Calculated properties

aqueous [La(HSO4)(H2O)7]²⁺ (square antiprismatic, singlet, ligand bound by 1 sulfuryl O, protonated at sulfuryl O; ligand, in any protonation state: sulfate) was studied in ωB97M-V/SMD//B3LYP-D4 with no outer waters, where its La charge in Knizia's intrinsic atomic orbital scheme equals 1.79 e, its intrinsic atomic orbital charge on the hydrogen sulfate ligand equals -0.82 e, its average net charge per water ligand from IAO population analysis equals 0.15 e and its maximum hydrogen IAO charge equals 0.436 e. an N dangling bond (backed by two Si) near the interface of Si3N4 on GaN(1-100) (3.4 Å into the amorphous Si3N4 from interface 2) was studied in DFT-HSE06 (remark: one site in one model; this method missed its lab check), where its a_iso (14N, atom with the most spin, q = 0) equals 28.3 MHz. The complex formed by an yttrium substitutional on hafnium and a tin substitutional on hafnium in monoclinic HfO2 (charge 0, spin 1/2, about C1 symmetry, nucleus: O with 3 Hf at 2.16 to 2.20 Å and 1 O at 2.23 Å, with the most spin) was studied in DFT-HSE06, where its ¹⁷O hyperfine coupling (Axx + Ayy + Azz)/3 equals -57.1 MHz, its A_dip(¹⁷O) (A∥ = A_iso + 2A_dip) equals -95.2 MHz, its quadrupolar coupling constant χ of oxygen-17 equals -9.78 MHz, its η_EFG equals 0.13, its net spin within the atom's Voronoi cell equals 0.594 electrons and its integrated s spin density inside the atomic PAW sphere equals 0.011 electrons. ZrSSe (S/Zr/Se, bottom to top) atop monolayer ZrS2, AbC AcB stacking (sites lettered from the bottom, anions in capitals, strained to a common lattice) was studied in HSE06 on r²SCAN+rVV10 geometries (remark: not checked against measurements), where its calculated bandgap energy equals 1.3 eV. interstitial O in amorphous InGaZnO4 of low density (5.53 g/cm³) (at a site where it rests at charge 0 as a peroxide ion, with O bonded to Zn at 2.00 Å, In at 2.16 Å, and O bonded to Zn at 2.06 Å, Zn at 2.11 Å, In at 2.28 Å) was studied in HSE06 (relaxed in HSE06) (remark: a learned potential made the glass; not checked against measurements, and a related check on crystals missed; one site in one model; includes a lasting rearrangement of the glass), where its charge-state transition level (−/2−) under the CBM equals 1.36 eV, its charge-state transition level (0/2−) referenced to the VBM equals 1.71 eV and its charge-state transition level (−/2−) referenced to the VBM equals 1.28 eV. Within TASK on r²SCAN geometries, cubic BN (F-43m) with Si/(Si+N) = 3.12% (2.7×10²¹ cm⁻³) (periodic array of neutral dopants, at the undoped r2SCAN lattice, site symmetry 3m, no spin-orbit coupling) (remark: not checked against measurements; another form is close in energy, and other methods may prefer it) is found to have a total magnetization per dopant atom of 1 Bohr magnetons, an on-site magnetic moment of silicon of 0.22 Bohr magnetons and a magnetic moment μNN on the neighbors of Si of 0.29 Bohr magnetons. Within r²SCAN-D4//ωB97X-D3(BJ), the gas-phase oxidative addition Rh(MeCp) + PH3 → RhH(MeCp)(PH2) (remark: the same calculation in ωB97M-V missed its lab check on activation energies) is found to have an enthalpy of the transition state at 298 K relative to the separated reactants for step 2 of 2 on the triplet pathway of -171.3 kJ mol⁻¹. SiH2I adsorbed on Ni/Si-terminated NiSi(111) precovered with 8.6 CO per nm² (1.16 nm² cell) was studied in RPBE//rev-vdW-DF2 (remark: the same calculation in rev-vdW-DF2 missed its lab check on clean surfaces; the surface itself rearranges; the layer rearranges into a higher form than its reference, and a lower one may exist), where its formation energy relative to SiH4(g), HI(g) and H2(g) equals -0.11 eV and its change in E_ads with respect to the pristine surface (positive = less strongly bound) equals 1.05 eV. the gas-phase dissociative ionization e⁻ + Se(NH2)(NEt2) → Se(NH2)⁺ + NEt2 + 2 e⁻ was studied in CCSD(T)//ωB97X-D3(BJ) (remark: not checked against measurements), where its 0 K thermochemical threshold energy equals 10.49 eV. the reaction Rh(EtCp)(CO)2* + O* → Rh(CO)2* + cyclo[C(CH2CH3)(O)CHCHCHCH]* on Rh(111) precovered with 7.6 O per nm² (1.57 nm² cell) was studied in rev-vdW-DF2 (remark: this method missed its lab check on clean surfaces' barriers; the layer rearranges into a higher form than its reference, and a lower one may exist; the layer has a lower arrangement that the search missed; the barrier may be too high, as the path starts above the reactants' lowest state; the search may have missed a lower arrangement of the layer; the path may rise further; the barrier may be too low, as DFT didn't follow the whole path; a lower path may have been missed; only an estimate, as no saddle converged), where its transition-state energy relative to the separately adsorbed reactants equals 2.96 eV. Within DFT-PBEsol, Y_Hf in an amorphous-HfO2 stack between TiN(001) electrodes carrying 5.2×10¹⁴ additional O per cm² (2.8 Å from the electrode's outer plane at interface 1, at a site bonded to 1 N + 7 O, 8.6×10¹³ per cm²) (remark: one site in one model; not checked against measurements) is found to have a formation energy at the electrode's Fermi level against hcp Y and hcp Hf of -0.04 eV. Within harmonic transition-state theory on optB88-vdW//rev-vdW-DF2, the cleavage of adsorbed HCHO to adsorbed CH2 plus adsorbed O on Mo(110) precovered to 1.1 PhMe per nm² (1.75 nm² cell) (remark: the same calculation in rev-vdW-DF2 missed its lab check on clean surfaces' barriers; any barrier to entering the layer is left out) is found to have a log10 of the probability of reaction per impinging gas molecule at 300 °C, provided the layer does not block it of 0.0. Iron diffusion by exchange with a vacancy in Ti2N (space group P4_2/mnm) (on Ti's site, paired with a vacancy of Ti) was studied in DFT-r2SCAN, where its Fe magnetic moment at the saddle point equals 2.47 Bohr magnetons, its transition-state relaxation volume equals -5.5 Å^3 and its nearest iron-nitrogen distance at the transition state equals 1.99 angstrom. Within DFT-r2SCAN, the complex formed by the hydrogen interstitial and a nitrogen substitutional on sulfur in tungstenite (WS2) (space group P6_3/mmc) (2H polytype, at the measured lattice, charge 0, C3v symmetry, atom: the defect's H, with 1 N as neighbours) is found to have an on-site force constant along the stiffest axis (all other atoms fixed) of 41.5 eV/Å², a middle eigenvalue of the on-site force-constant matrix with all other atoms held fixed of 2.85 eV/Å², a minimum principal value of the onsite force-constant tensor Φii (all other atoms clamped) of 2.81 eV/Å² and a harmonic zero-point energy difference (H minus D) of 90 meV. Within ωB97M-V//r²SCAN+rVV10, the reaction Mg* + 2 F* + CH3CN(g) → Mg vacancy + MgF2(CH3CN)(g) at a top Mg atom (originally bonded to 5 F) on MgF2 (110) surface (1.58 nm² cell) (remark: not checked against measurements) is found to have an overall reaction energy per atom removed of 4.92 eV. Within RPBE, CrSi2 (space group P6_222) (C40 structure, in tension along [10-10], other stresses relaxed) (remark: not checked against measurements) is found to have an ε_eng at peak tensile stress of 15 %. The reaction O-H* + Mn(iPr-amd)2 → O-Mn(iPr-amd)* + HiPr-amd (first ligand exchange; iPr-amd = N,N'-diisopropylacetamidinato) on hydroxylated α-Al2O3(0001), with 15.3 bridging OH per nm² (1.37 nm² cell) was studied in ωB97M-V//r²SCAN+rVV10 (remark: r2SCAN+rVV10 missed its lab check on barriers; crowded by its periodic images), where its energy barrier measured from the adsorbed state equals 0.35 eV, its transition state energy with respect to the isolated reactants equals -1.29 eV and its reverse reaction barrier relative to the adsorbed product state equals 0.14 eV. Ge interstitial in a-Ta40W35Si25 (relaxed from the largest voids, mean over sites) was studied in PBEsol on r²SCAN geometries (remark: the same calculation in r2SCAN missed its lab check; a learned potential made the glass; an estimate, as the glass settled further at some sites; the glass settled further at some sites; single hops understate the barrier to diffusion), where its transition-state solution energy for the easiest hop, relative to bulk germanium equals 1.95 eV. Within ωB97X-D3(BJ), the gas-phase TS for protolytic formation of WO(NH2)3F from WO(NH2)2F2 and NH3 with release of HF (singlet path) is found to have a magnitude of the imaginary vibrational frequency of 72 cm⁻¹ and a sum of Hirshfeld atomic charges Σq over the fragment from reactant 1 of -0.06 e. Within DFT-r2SCAN, the complex formed by a titanium substitutional on hafnium and a phosphorus substitutional on silicon in zircon-type HfSiO4 (in its lowest form at each charge) (remark: not checked against measurements) is found to have a defect relaxation volume in charge state +1 at EF = E_VBM of -8.2 Å^3, a trace of the relaxation volume tensor for q = +1, EF at the CBM of -4.2 Å^3, a change in formation energy per unit tensile biaxial strain in the (001) plane for charge state +1 with the Fermi level at the valence band maximum of 164 meV/%, a strain derivative of the defect formation energy for uniaxial stress along [100] (tensile strain positive), charge state +1, EF at the VBM, minimum over defect orientations of 75 meV/% and a formation energy change per unit tensile strain under [100] uniaxial stress, highest value over orientations, q = +1, EF at the valence band maximum of 80 meV/%. An O atom (bonded to 4 In; 3.70 Å from the defect) at interstitial H (charge -1; as a hydroxyl; nearest metals In at 2.7 Å, In at 2.8 Å, Zn at 2.9 Å, In at 3.2 Å and In at 3.3 Å) in amorphous In-Ga-Zn oxide (In:Ga:Zn = 10:1:1) was studied in DFT-r2SCAN (remark: such values missed their lab check; a learned potential made the glass; it may ionize in a larger cell; metals trap two of the electrons, and in HSE06 such forms are almost never as stable as charge +1), where its ¹⁷O quadrupolar coupling constant C_Q equals 2.22 MHz and its quadrupolar asymmetry equals 0.83. the surface reaction Al(CH3)3(ads) → Al(CH3)2(ads) + CH3(ads) on Al/Rh-terminated RhAl(110) with preadsorbed Rh at a coverage of 15.8 nm⁻² (1.01 nm² cell) was studied in rev-vdW-DF2 (remark: this method missed its lab check on clean surfaces' barriers; only an estimate, as no saddle converged; further bonds break past the saddle), where its transition-state level on the energy profile, with the gas-phase reactant as zero equals -2.42 eV. Within r²SCAN on r²SCAN+rVV10 geometries, one Ne atom in MgAl2O4 with an amorphous structure (at one cell's lowest site, centred 2.33 Å from the nearest atom of the undisturbed glass, closest contact Ne to O 2.49 Å) (remark: not checked against measurements; a learned potential made the glass) is found to have an incorporation energy relative to the isolated gas species (negative if bound) of 0.62 eV. The band of the Hf-N stretch of N bonded to two C and Hf (mixed with the rock of CH3 bonded to N; rock of CH3 bonded to C; one mode per cell) at the reacting site after the step N-H* + Hf(NEtMe)4 → N-Hf(NEtMe)3* + HNEtMe on (NH2 + H)/AlN(10-10) at full coverage (one NH2 atop each surface Al, one H atop each surface N) (0.9 nm² cell) was studied in rev-vdW-DF2 (remark: not checked against measurements; the product may have lower forms), where its per-cell infrared absorption intensity for light polarized normal to the surface equals 4.3 km/mol. Within DFT-HSE06, Si on La's site next to interstitial O in hexagonal La2O3 (space group P-3m1) (charge 0, spin 1/2, about C1 symmetry, nucleus: Si with 4 O at 1.65 to 1.66 Å, part of the defect, 3.07 Å from the atom with the most spin) (remark: this charge is never the stable one; the isotropic part lacks core polarization) is found to have an A_iso(²⁹Si) of 16.6 MHz and a ²⁹Si anisotropic hyperfine parameter b (with A∥ = a + 2b) of -0.57 MHz. a bilayer of GaSe-type In2SSe (S-In-In-Se from the bottom) with its upper layer shifted 5/6 of the cell's long diagonal from AbbA AccA stacking (sites lettered from the bottom, anions in capitals, AbbA BaaB is at 1/3) was studied in r²SCAN+rVV10 (remark: not checked against measurements), where its E − E(AbbA BaaB) equals 55.19 meV per unit cell, its perpendicular distance between facing atomic planes of neighbouring layers equals 3.504 angstrom and its dipole potential step (upper vacuum relative to lower vacuum) equals 356.0 mV. Within HSE06-D3(BJ)//r²SCAN+rVV10, the ligand transfer F* + AlCl(CH3)2 → Cl* + AlF(CH3)2, which hands Cl to a top Ga atom (originally bonded to 3 F and 2 O) on F-terminated β-Ga2O3(010) (11.6 F/nm²) (1.37 nm² cell) (remark: not checked against measurements; the surface is metastable, as it has a lower form) is found to have an initial-state adsorption energy E_ads (negative values indicate binding) of -2.27 eV and a ΔE_rxn (separated reactants → adsorbed products, before desorption) of -2.16 eV. The ligand transfer F* + SiCl2(CH3)2 → Cl* + SiFCl(CH3)2, which hands Cl to the added Zn atom (originally bonded to 5 F) on ZnF2(110) with one added ZnF2 unit (1.65 nm² cell) was studied in ωB97M-V//r²SCAN+rVV10 (remark: r2SCAN+rVV10 missed its lab check on barriers), where its energy barrier from the adsorbed state equals 0.18 eV, its TS energy relative to separated reactants equals -0.82 eV and its activation energy of the reverse reaction, measured from the adsorbed products equals 0.97 eV. Within RPBE//r²SCAN+rVV10, the ligand transfer Cl* + Hacnac → acnac* + HCl (acnac = 4-iminopent-2-en-2-olate), which hands acnac to a top Mg atom (originally bonded to 5 Cl) on MgCl2 (10-14) surface (1.56 nm² cell) (remark: not checked against measurements) is found to have an initial-state adsorption energy E_ads (negative values indicate binding) of -0.50 eV, a ΔE_rxn (separated reactants → adsorbed products, before desorption) of 1.23 eV and a reaction energy from the separated reactants to the separated products, in the surface's lowest form found of 0.56 eV. Within RPBE//rev-vdW-DF2, Sc(Me-amd)3 adsorbed on Al/Sc-terminated Al3Sc(111) precovered with 6.9 H per nm² (2.03 nm² cell, Me-amd: N,N'-dimethylacetamidinate) (remark: the same calculation in rev-vdW-DF2 missed its lab check on clean surfaces; the search may have missed a lower arrangement of the layer) is found to have an Ead (negative = bound) of 1.09 eV. The etch step (*C)2(*CH)CH + HCl(g) → (*C)2CHCl + *CH2 (HCl breaking the C-C dimer bond) on C(100)-(2×1) diamond surface bearing two H per surface dimer, one on each atom (1.01 nm² cell) was studied in r²SCAN+rVV10 (remark: the saddle covers only a later part of the step), where its change in zero-point energy from the adsorbed reactant to the transition state equals 0.09 eV and its zero-point vibrational energy (ZPVE) contribution to the transition state energy relative to isolated reactants equals 0.10 eV. CH3OH* → CH3O* + H* on Ru(10-15) with 1.2 chd per nm² (1.69 nm² cell, chd: 1,3-cyclohexadiene) was studied in rev-vdW-DF2, where its oxygen-hydrogen distance in the activated complex (bond being broken) equals 1.37 angstrom, its magnitude of the TS imaginary frequency with the slab atoms held fixed equals 1077 cm⁻¹, its net adsorbate charge at the transition state from Bader analysis equals -0.34 e and its ΔZPE‡ (forward) equals -0.21 eV.